r²SCAN run on Cu4 Ga4 Sr3 [I-43m] finished: unscreened plasma energy of the conduction electrons = 3.83 eV, energy of the lowest plasmon mode = 11.71 eV, localised surface plasmon Q factor (−ε1/ε2) for 633 nm light = 0.13, total solar absorptance of an opaque surface = 40 %, visible transmittance T_vis at a film thickness of 10 nm = 24 %, absorptive part ε2 of the interband dielectric function averaged from 800 to 2500 nm = 29
r2SCAN+rVV10 run on InSnSe2 [R-3m] finished: unscreened plasma energy of the conduction electrons = 4.99 eV, minimum unscreened plasma energy over polarizations = 4.93 eV, energy of the lowest plasmon mode = 7.25 eV, interband absorption edge = 0.52 eV, total solar absorptance of an opaque surface = 49 %, visible transmittance T_vis at a film thickness of 10 nm = 23 %
r²SCAN run on SrMgSn2 [Pnma] finished: unscreened plasma energy of the conduction electrons = 1.83 eV, minimum unscreened plasma energy over polarizations = 1.03 eV, energy of the lowest plasmon mode = 11.74 eV, total solar absorptance of an opaque surface = 48 %, visible transmittance T_vis at a film thickness of 10 nm = 18 %, hyperbolic bandwidth = 0.00 eV
r²SCAN run on Ca3 Co4 Si4 [I-43m] finished: unscreened plasma energy of the conduction electrons = 2.23 eV, energy of the lowest plasmon mode = 15.79 eV, total solar absorptance of an opaque surface = 51 %, visible transmittance T_vis at a film thickness of 10 nm = 33 %, absorptive part ε2 of the interband dielectric function averaged from 800 to 2500 nm = 23
r²SCAN run on Cu1 Hf1 Si1 [I4/mmm] finished: unscreened plasma energy of the conduction electrons = 4.46 eV, minimum unscreened plasma energy over polarizations = 4.21 eV, energy of the lowest plasmon mode = 18.19 eV, total solar absorptance of an opaque surface = 49 %, visible transmittance T_vis at a film thickness of 10 nm = 25 %, hyperbolic bandwidth = 0.00 eV
r²SCAN run on Ag1 C1 La2 [Cmcm] finished: unscreened plasma energy of the conduction electrons = 3.11 eV, minimum unscreened plasma energy over polarizations = 1.86 eV, energy of the lowest plasmon mode = 11.30 eV, total solar absorptance of an opaque surface = 50 %, visible transmittance T_vis at a film thickness of 10 nm = 25 %, hyperbolic bandwidth = 0.00 eV
r2SCAN+rVV10 run on C10H8Br4Cu2S8 [P21/c] finished: unscreened plasma energy of the conduction electrons = 0.49 eV, minimum unscreened plasma energy over polarizations = 0.30 eV, energy of the lowest plasmon mode = 0.96 eV, width of the transparency window above the plasmon = 0.15 eV, total solar absorptance of an opaque surface = 84 %, visible transmittance T_vis at a film thickness of 10 nm = 88 %
r²SCAN run on Ca6 In1 Mg2 [P-3m1] finished: unscreened plasma energy of the conduction electrons = 3.20 eV, minimum unscreened plasma energy over polarizations = 3.05 eV, energy of the lowest plasmon mode = 9.62 eV, localised surface plasmon Q factor (−ε1/ε2) for 633 nm light = 1.3, total solar absorptance of an opaque surface = 29 %, visible transmittance T_vis at a film thickness of 10 nm = 52 %
r²SCAN run on Au1 Sn1 Y1 [P6_3mc] finished: unscreened plasma energy of the conduction electrons = 1.56 eV, minimum unscreened plasma energy over polarizations = 1.03 eV, energy of the lowest plasmon mode = 13.25 eV, total solar absorptance of an opaque surface = 49 %, visible transmittance T_vis at a film thickness of 10 nm = 14 %, hyperbolic bandwidth = 0.00 eV
r²SCAN run on Al4 Ga3 Ti2 [C2/m] finished: unscreened plasma energy of the conduction electrons = 3.38 eV, minimum unscreened plasma energy over polarizations = 3.13 eV, energy of the lowest plasmon mode = 16.17 eV, total solar absorptance of an opaque surface = 42 %, visible transmittance T_vis at a film thickness of 10 nm = 13 %, hyperbolic bandwidth = 0.00 eV
r²SCAN run on Au3 Cu2 Pd7 [Fmmm] finished: unscreened plasma energy of the conduction electrons = 4.94 eV, minimum unscreened plasma energy over polarizations = 4.53 eV, energy of the lowest plasmon mode = 22.85 eV, localised surface plasmon Q factor (−ε1/ε2) for 633 nm light = 0.62, total solar absorptance of an opaque surface = 31 %, visible transmittance T_vis at a film thickness of 10 nm = 28 %
r²SCAN run on NiCuAl [P63/mmc] finished: unscreened plasma energy of the conduction electrons = 7.10 eV, energy of the lowest plasmon mode = 17.20 eV, localised surface plasmon Q factor (−ε1/ε2) for 633 nm light = 0.25, total solar absorptance of an opaque surface = 34 %, visible transmittance T_vis at a film thickness of 10 nm = 34 %, hyperbolic bandwidth = 0.00 eV
r²SCAN run on Ca3Cu4 [Cmcm] finished: unscreened plasma energy of the conduction electrons = 3.77 eV, minimum unscreened plasma energy over polarizations = 2.82 eV, energy of the lowest plasmon mode = 8.88 eV, localised surface plasmon Q factor (−ε1/ε2) for 633 nm light = 1.2, total solar absorptance of an opaque surface = 30 %, visible transmittance T_vis at a film thickness of 10 nm = 44 %
r²SCAN run on Hf2Ni [C2/m] finished: unscreened plasma energy of the conduction electrons = 2.93 eV, minimum unscreened plasma energy over polarizations = 2.48 eV, energy of the lowest plasmon mode = 15.76 eV, localised surface plasmon Q factor (−ε1/ε2) for 633 nm light = 0.09, total solar absorptance of an opaque surface = 42 %, visible transmittance T_vis at a film thickness of 10 nm = 22 %
r²SCAN run on Ag6 Au2 Ga1 [C2/m] finished: unscreened plasma energy of the conduction electrons = 7.18 eV, minimum unscreened plasma energy over polarizations = 6.79 eV, localised surface plasmon Q factor (−ε1/ε2) for 633 nm light = 1.9, total solar absorptance of an opaque surface = 20 %, visible transmittance T_vis at a film thickness of 10 nm = 38 %, hyperbolic bandwidth = 0.00 eV
r²SCAN run on ordered LaNiGe0.5Si0.5 [P-6m2] finished: unscreened plasma energy of the conduction electrons = 4.12 eV, minimum unscreened plasma energy over polarizations = 2.23 eV, energy of the lowest plasmon mode = 13.51 eV, localised surface plasmon Q factor (−ε1/ε2) for 633 nm light = 0.07, total solar absorptance of an opaque surface = 42 %, visible transmittance T_vis at a film thickness of 10 nm = 38 %
r²SCAN run on Ca2 Rh1 Ru3 Si4 [P-4m2] finished: unscreened plasma energy of the conduction electrons = 3.17 eV, minimum unscreened plasma energy over polarizations = 3.02 eV, energy of the lowest plasmon mode = 18.29 eV, total solar absorptance of an opaque surface = 49 %, visible transmittance T_vis at a film thickness of 10 nm = 29 %, hyperbolic bandwidth = 0.00 eV
r²SCAN run on Pd15 Sn4 Ti1 [P4/mmm] finished: unscreened plasma energy of the conduction electrons = 2.08 eV, minimum unscreened plasma energy over polarizations = 1.55 eV, localised surface plasmon Q factor (−ε1/ε2) for 633 nm light = 0.22, total solar absorptance of an opaque surface = 36 %, visible transmittance T_vis at a film thickness of 10 nm = 14 %, hyperbolic bandwidth = 0.00 eV
r²SCAN run on Au5 Pd2 Zn5 [C2/m] finished: unscreened plasma energy of the conduction electrons = 6.87 eV, minimum unscreened plasma energy over polarizations = 6.08 eV, localised surface plasmon Q factor (−ε1/ε2) for 633 nm light = 2.3, total solar absorptance of an opaque surface = 21 %, visible transmittance T_vis at a film thickness of 10 nm = 43 %, hyperbolic bandwidth = 0.00 eV
r²SCAN run on CaYPdAu [F-43m] finished: unscreened plasma energy of the conduction electrons = 6.11 eV, energy of the lowest plasmon mode = 7.31 eV, localised surface plasmon Q factor (−ε1/ε2) for 633 nm light = 0.70, total solar absorptance of an opaque surface = 36 %, visible transmittance T_vis at a film thickness of 10 nm = 50 %, absorptive part ε2 of the interband dielectric function averaged from 800 to 2500 nm = 7.2
r2SCAN+rVV10 run on BiSbAs [C2/m] finished: unscreened plasma energy of the conduction electrons = 2.22 eV, minimum unscreened plasma energy over polarizations = 2.11 eV, energy of the lowest plasmon mode = 15.62 eV, total solar absorptance of an opaque surface = 37 %, visible transmittance T_vis at a film thickness of 10 nm = 12 %, hyperbolic bandwidth = 0.00 eV
r²SCAN run on Ag1 Au1 Ba2 [P2_1/m] finished: unscreened plasma energy of the conduction electrons = 2.69 eV, minimum unscreened plasma energy over polarizations = 2.41 eV, energy of the lowest plasmon mode = 7.55 eV, localised surface plasmon Q factor (−ε1/ε2) for 633 nm light = 0.59, total solar absorptance of an opaque surface = 44 %, visible transmittance T_vis at a film thickness of 10 nm = 50 %
r²SCAN run on AgAu4Zn2Al [R-3m] finished: unscreened plasma energy of the conduction electrons = 8.50 eV, minimum unscreened plasma energy over polarizations = 7.88 eV, localised surface plasmon Q factor (−ε1/ε2) for 633 nm light = 0.94, total solar absorptance of an opaque surface = 20 %, visible transmittance T_vis at a film thickness of 10 nm = 24 %, hyperbolic bandwidth = 0.00 eV
r²SCAN run on Au1 Ba2 In2 [C2/m] finished: unscreened plasma energy of the conduction electrons = 2.89 eV, minimum unscreened plasma energy over polarizations = 1.86 eV, energy of the lowest plasmon mode = 9.28 eV, localised surface plasmon Q factor (−ε1/ε2) for 633 nm light = 0.05, total solar absorptance of an opaque surface = 47 %, visible transmittance T_vis at a film thickness of 10 nm = 38 %
r²SCAN run on La2 P1 Pd2 Si1 [P-6m2] finished: unscreened plasma energy of the conduction electrons = 3.16 eV, minimum unscreened plasma energy over polarizations = 0.93 eV, energy of the lowest plasmon mode = 13.68 eV, total solar absorptance of an opaque surface = 51 %, visible transmittance T_vis at a film thickness of 10 nm = 44 %, hyperbolic bandwidth = 0.08 eV
r²SCAN run on Ag4 Mg1 Zn4 [I4/mmm] finished: unscreened plasma energy of the conduction electrons = 8.49 eV, minimum unscreened plasma energy over polarizations = 8.20 eV, energy of the lowest plasmon mode = 9.11 eV, localised surface plasmon Q factor (−ε1/ε2) for 633 nm light = 1.8, total solar absorptance of an opaque surface = 18 %, visible transmittance T_vis at a film thickness of 10 nm = 28 %
r²SCAN run on Mn4 Pd1 V5 [P4/mmm] finished: unscreened plasma energy of the conduction electrons = 4.28 eV, energy of the lowest plasmon mode = 11.67 eV, total solar absorptance of an opaque surface = 43 %, visible transmittance T_vis at a film thickness of 10 nm = 25 %, hyperbolic bandwidth = 0.00 eV, absorptive part ε2 of the interband dielectric function averaged from 800 to 2500 nm = 32
r²SCAN run on Fe2 Mo1 Si1 [P4/mmm] finished: unscreened plasma energy of the conduction electrons = 3.66 eV, minimum unscreened plasma energy over polarizations = 2.93 eV, energy of the lowest plasmon mode = 21.86 eV, total solar absorptance of an opaque surface = 41 %, visible transmittance T_vis at a film thickness of 10 nm = 16 %, hyperbolic bandwidth = 0.00 eV
r²SCAN run on Mg5Ag5Ga2 [C2/m] finished: unscreened plasma energy of the conduction electrons = 6.21 eV, minimum unscreened plasma energy over polarizations = 5.57 eV, energy of the lowest plasmon mode = 9.85 eV, localised surface plasmon Q factor (−ε1/ε2) for 633 nm light = 0.87, total solar absorptance of an opaque surface = 23 %, visible transmittance T_vis at a film thickness of 10 nm = 19 %
r2SCAN+rVV10 run on La6SiSb2S3 [C2/m] finished: unscreened plasma energy of the conduction electrons = 3.29 eV, minimum unscreened plasma energy over polarizations = 3.11 eV, energy of the lowest plasmon mode = 11.52 eV, total solar absorptance of an opaque surface = 65 %, visible transmittance T_vis at a film thickness of 10 nm = 49 %, hyperbolic bandwidth = 0.00 eV
r²SCAN run on tetragonal TiH2 finished: unscreened plasma energy of the conduction electrons = 3.27 eV, minimum unscreened plasma energy over polarizations = 3.20 eV, energy of the lowest plasmon mode = 8.46 eV, localised surface plasmon Q factor (−ε1/ε2) for 633 nm light = 0.17, total solar absorptance of an opaque surface = 43 %, visible transmittance T_vis at a film thickness of 10 nm = 28 %
r²SCAN run on Mg4 Pd2 Y1 [P4_2/mnm] finished: unscreened plasma energy of the conduction electrons = 4.41 eV, minimum unscreened plasma energy over polarizations = 4.28 eV, energy of the lowest plasmon mode = 10.70 eV, localised surface plasmon Q factor (−ε1/ε2) for 633 nm light = 1.4, total solar absorptance of an opaque surface = 24 %, visible transmittance T_vis at a film thickness of 10 nm = 38 %